Computed values

Crystal; System; Method; Remark; Result
the gas-phase reaction C6H5NH2 + Si(CH3)(OSiH3)3 → CH4 + Si(OSiH3)3(NHC6H5); "second reactant: a molecular model of a methyl; surface modeled: a low-k organosilicate"; PBE0-D3(BJ)//ωB97X-D3(BJ); not checked against measurements; reaction enthalpy ΔHr (298 K) -67.7 kJ mol⁻¹
gas-phase reaction Ru(C6H6)(tmm) → Ru(C6H6) + tmm; tmm: trimethylenemethane; ωB97M(2)//PBE0-D3(BJ); "not checked against measurements; far from the other functionals; a species has a lower, rearranged form"; heat of reaction, ΔH, at 298 K 547.7 kJ mol⁻¹
the gas-phase protolysis MoO2Cl2 + HN(CH3)2 → MoO2(N(CH3)2)Cl + HCl; -; r2SCAN-D4//ωB97X-D3(BJ); the same calculation in ωB97M-V missed its lab check on transition metals' reaction enthalpies; reaction enthalpy ΔHr (298 K) 9.7 kJ mol⁻¹
the gas-phase reaction ZnCl(OEt) → ZnCl(OH) + C2H4; -; CCSD(T)//PBE0-D3(BJ); not checked against measurements; ΔrH(298 K) 48.9 kJ mol⁻¹
gas-phase protolysis Pt(CH3)2(cod) + N2H4 → Pt(NH2NH)(CH3)(cod) + CH4; cod: 1,5-cyclooctadiene; r2SCAN-D4//ωB97X-D3(BJ); the same calculation in ωB97M-V missed its lab check on transition metals' reaction enthalpies; reaction enthalpy ΔHr (298 K) -43.0 kJ mol⁻¹
the gas-phase reaction WCl3 → WCl2 + Cl; -; CCSD(T)//PBE0-D3(BJ); a ground state's spin is unsure; heat of reaction, ΔH, at 298 K 420.5 kJ mol⁻¹
the gas-phase ligand exchange SiH(CH3)3 + AlCl3 → SiHCl(CH3)2 + Al(CH3)Cl2; -; PBE0-D3(BJ)//ωB97X-D3(BJ); not checked against measurements; reaction enthalpy ΔHr (298 K) 29.4 kJ mol⁻¹
gas-phase reaction Zr(NEtMe)(OMe)3 → Zr(NHMe)(OMe)3 + C2H4; -; ωB97M-V//PBE0-D3(BJ); not checked against measurements; "ΔrH(298 K) 84.8 kJ mol⁻¹; free energy change ΔG for the reaction at 298 K, 1 bar 32 kJ mol⁻¹; free energy change ΔG for the reaction at 500 K, 1 bar -4 kJ mol⁻¹; free energy change ΔG for the reaction at 700 K, 1 bar -40 kJ mol⁻¹"
the gas-phase protolysis NbF5 + H2O2 → Nb(OOH)F4 + HF; -; PBE0-D3(BJ)//ωB97X-D3(BJ); the same calculation in ωB97M-V missed its lab check on transition metals' reaction enthalpies; reaction enthalpy ΔHr (298 K) 9.0 kJ mol⁻¹
gas-phase reaction Sc(NMe2)3 + H2O → Sc(NMe2)2(OH) + HNMe2; -; ωB97M-V//PBE0-D3(BJ); "not checked against measurements; a structure keeps a stray imaginary mode"; "ΔrH(298 K) -75.5 kJ mol⁻¹; free energy change ΔG for the reaction at 298 K, 1 bar -87 kJ mol⁻¹; free energy change ΔG for the reaction at 500 K, 1 bar -95 kJ mol⁻¹; free energy change ΔG for the reaction at 700 K, 1 bar -103 kJ mol⁻¹"
gas-phase reaction BH2(OEt) → BH3 + MeCHO; -; ωB97M-V//PBE0-D3(BJ); not checked against measurements; "ΔrH(298 K) 217.4 kJ mol⁻¹; free energy change ΔG for the reaction at 298 K, 1 bar 173 kJ mol⁻¹; free energy change ΔG for the reaction at 500 K, 1 bar 143 kJ mol⁻¹; free energy change ΔG for the reaction at 700 K, 1 bar 112 kJ mol⁻¹"
the gas-phase reaction Ir(MeCp)(CO)2 + NH3 → Ir(NH2)(CO)2 + MeCpH; -; r2SCAN-D4//PBE0-D3(BJ); not checked against measurements; ΔrH(298 K) 139.1 kJ mol⁻¹
oxidative addition reaction [Ru(tmm)(CO)2] + SiH4 → [RuH(SiH3)(tmm)(CO)2] in the gas phase; tmm: trimethylenemethane; PW6B95-D3(BJ)//ωB97X-D3(BJ); "the same calculation in ωB97M-V missed its lab check on transition metals' reaction enthalpies; a species has a lower, rearranged form; the bond is only partly broken in the product"; reaction enthalpy ΔHr (298 K) -91.9 kJ mol⁻¹
gas-phase reaction MoO2I → MoO2 + I; -; RPBE//PBE0-D3(BJ); not checked against measurements; heat of reaction, ΔH, at 298 K 289.5 kJ mol⁻¹
gas-phase reaction SnBr4 + H2S → SnBr3(SH) + HBr; -; ωB97M-V//PBE0-D3(BJ); not checked against measurements; "ΔrH(298 K) 34.3 kJ mol⁻¹; free energy change ΔG for the reaction at 298 K, 1 bar 28 kJ mol⁻¹; free energy change ΔG for the reaction at 500 K, 1 bar 23 kJ mol⁻¹; free energy change ΔG for the reaction at 700 K, 1 bar 19 kJ mol⁻¹"
gas-phase reaction Cd(NEt2)2 → Cd(NHEt)(NEt2) + C2H4; -; CCSD(T)//PBE0-D3(BJ); not checked against measurements; ΔrH(298 K) 80.4 kJ mol⁻¹